DFT results

Within ωB97M-V//ωB97X-D3(BJ), the gas-phase ion-pair formation e⁻ + AlH2(iBu) → AlH(iBu)⁺ + H⁻ + e⁻ (remark: not checked against measurements) is found to have a 0 K thermochemical threshold energy of 8.87 eV. Within r2SCAN-D4//ωB97X-D3(BJ), the gas-phase dissociative electron attachment e⁻ + GaH2(AsH3) → GaH(AsH3)⁻ + H (remark: not checked against measurements) is found to have a 0 K thermochemical threshold energy of 1.56 eV. Within ωB97M-V//ωB97X-D3(BJ), the gas-phase DEA reaction HfHF2 + e⁻ → HfHF + F⁻ (remark: not checked against measurements; spin-contaminated) is found to have a 0 K thermochemical threshold energy of 3.62 eV. the ionizing electron–Si3H8 collision in the gas phase that yields the Si2H5 cation, a neutral SiH3 fragment and 2 free electrons was studied in r2SCAN-D4//ωB97X-D3(BJ) (remark: not checked against measurements), where its 0 K thermochemical threshold energy equals 10.81 eV. the electron-attachment-induced fragmentation of vapor-phase C2F3Cl into C2F3⁻ and neutral Cl (parent molecule: chlorotrifluoroethylene) was studied in CCSD(T)//ωB97X-D3(BJ) (remark: not checked against measurements), where its 0 K thermochemical threshold energy equals 1.74 eV. the gas-phase dissociative electron attachment e⁻ + SnMe2F2 → SnMeF2⁻ + CH3 was studied in B2GP-PLYP-D3(BJ)//ωB97X-D3(BJ) (remark: not checked against measurements), where its 0 K thermochemical threshold energy equals 0.02 eV. Within ωB97M-V//ωB97X-D3(BJ), the gas-phase dissociative ionization e⁻ + SnH2(NCMe) → SnH(NCMe)⁺ + H + 2 e⁻ (NCMe: acetonitrile) (remark: not checked against measurements) is found to have a 0 K thermochemical threshold energy of 8.53 eV. Within B2GP-PLYP-D3(BJ)//ωB97X-D3(BJ), the gas-phase dissociative electron attachment e⁻ + AlMe(SiMe3) → Al(SiMe3)⁻ + CH3 (remark: not checked against measurements) is found to have a 0 K thermochemical threshold energy of 1.65 eV. the gas-phase electron-impact dissociative ionization Sn(O)H + e⁻ → H⁺ + SnO + 2e⁻ was studied in PBE0-D3(BJ)//ωB97X-D3(BJ) (remark: not checked against measurements), where its 0 K thermochemical threshold energy equals 14.52 eV. Within r2SCAN-D4//ωB97X-D3(BJ), ion-pair dissociation of gaseous ZrBr into Zr⁺ and Br⁻ by electron impact (remark: not checked against measurements; a ground state's spin is unsure; an atom's spin-orbit lowering may be too small) is found to have a 0 K thermochemical threshold energy of 7.50 eV. the gas-phase dissociative ionization e⁻ + GaMe2(dmae) → GaMe(dmae)⁺ + CH3 + 2 e⁻ (dmae: 2-dimethylaminoethoxo) was studied in B2GP-PLYP-D3(BJ)//ωB97X-D3(BJ) (remark: not checked against measurements), where its 0 K thermochemical threshold energy equals 8.31 eV. PF3⁻ formation from gaseous Ni(PF3)2 by electron-induced ion-pair dissociation, leaving Ni(PF3)⁺ was studied in PBE0-D3(BJ)//ωB97X-D3(BJ) (remark: not checked against measurements; the double hybrid and the other functionals disagree), where its 0 K thermochemical threshold energy equals 8.95 eV. the gas-phase electron-impact dissociative ionization InFBr + e⁻ → F⁺ + InBr + 2e⁻ was studied in PBE0-D3(BJ)//ωB97X-D3(BJ) (remark: not checked against measurements), where its 0 K thermochemical threshold energy equals 20.16 eV. Within PBE0-D3(BJ)//ωB97X-D3(BJ), the gas-phase ion-pair formation e⁻ + MgCp(SH) → Mg(SH)⁺ + Cp⁻ + e⁻ (remark: not checked against measurements) is found to have a 0 K thermochemical threshold energy of 9.08 eV. the gas-phase DEA reaction GeHFCl + e⁻ → GeHCl + F⁻ was studied in r2SCAN-D4//ωB97X-D3(BJ) (remark: not checked against measurements), where its 0 K thermochemical threshold energy equals 0.73 eV. the gas-phase ion-pair formation e⁻ + SiF2(NHtBu) → SiF2⁻ + NHtBu⁺ (rearranged) + e⁻ was studied in ωB97M-V//ωB97X-D3(BJ) (remark: not checked against measurements), where its 0 K thermochemical threshold energy equals 6.87 eV. Within PBE0-D3(BJ)//ωB97X-D3(BJ), electron ionization of gaseous FeI with loss of a neutral iodine atom to leave Fe⁺ + 2e⁻ (remark: not checked against measurements; includes a large, rough spin-orbit shift; a ground state's spin is unsure) is found to have a 0 K thermochemical threshold energy of 10.08 eV. Within CCSD(T)//ωB97X-D3(BJ), the gas-phase dissociative electron attachment e⁻ + Ir(NMe2) → Ir + NMe2⁻ (remark: not checked against measurements) is found to have a 0 K thermochemical threshold energy of 2.38 eV. Within B2GP-PLYP-D3(BJ)//ωB97X-D3(BJ), electron-impact ion-pair formation from gas-phase RuCl3(OH) giving RuCl2(OH)⁺ and Cl⁻ (remark: not checked against measurements) is found to have a 0 K thermochemical threshold energy of 8.12 eV. Within CCSD(T)//ωB97X-D3(BJ), the gas-phase dissociative ionization e⁻ + AsH(iPr) → As(iPr)⁺ + H + 2 e⁻ (remark: not checked against measurements) is found to have a 0 K thermochemical threshold energy of 10.91 eV. Within CCSD(T)//ωB97X-D3(BJ), the gas-phase DEA reaction GaCl(NH2)2 + e⁻ → Ga(NH2)2 + Cl⁻ (remark: not checked against measurements) is found to have a 0 K thermochemical threshold energy of 1.07 eV. Within PBE0-D3(BJ)//ωB97X-D3(BJ), the gas-phase dissociative electron attachment e⁻ + GaH2Ph → GaHPh⁻ + H (remark: not checked against measurements) is found to have a 0 K thermochemical threshold energy of 2.06 eV. Within B2GP-PLYP-D3(BJ)//ωB97X-D3(BJ), the gas-phase electron-impact dissociative ionization IrO2H + e⁻ → O⁺ + Ir(O)H + 2e⁻ (remark: not checked against measurements) is found to have a 0 K thermochemical threshold energy of 19.90 eV. Within B2GP-PLYP-D3(BJ)//ωB97X-D3(BJ), the gas-phase ion-pair formation e⁻ + tBuCHO → tBu⁺ + HCO⁻ + e⁻ (parent molecule: 2,2-dimethylpropanal) (remark: not checked against measurements) is found to have a 0 K thermochemical threshold energy of 9.82 eV.